Simulation summary

densified glassy SiO$_{2}$, one H2 molecule, single-cell bottleneck in a ring containing 6 silicon and 6 oxygen atoms, center-to-nearest-atom distance 1.82 Å in the pristine glass, closest approach 2.25 Å between H and O; r²SCAN+rVV10 (remark: not checked against measurements; the glass is a bond-switching model); overall permeation barrier along the optimal minimum-energy path (MEP) through the glass, referenced to the isolated gas species: 0.69 eV; migration barrier from the lowest-energy site to the highest saddle point on the most favorable path through the glass: 0.79 eV; ΔE$_{ZPE}$ for the barrier to permeation: 0.16 eV
organosilicate glass (SiCOH) with CH3/Si = 2/3 (Si$_{27}$C$_{18}$O$_{45}$H$_{54}$ model), one Xe atom, at the limiting aperture of a single model cell, centered 1.86 Å from the closest atom of the undeformed glass, with a nearest contact of 3.00 Å from diffusant Xe to network H; r²SCAN+rVV10 (remark: not checked against measurements; the glass is a bond-switching model; one of the path's saddles is unconfirmed, so the barrier may be too low; a lower path may be missing); overall permeation barrier along the optimal minimum-energy path (MEP) through the glass, referenced to the isolated gas species: 0.48 eV; migration barrier from the lowest-energy site to the highest saddle point on the most favorable path through the glass: 0.69 eV; ΔE$_{ZPE}$ for the barrier to permeation: 0.01 eV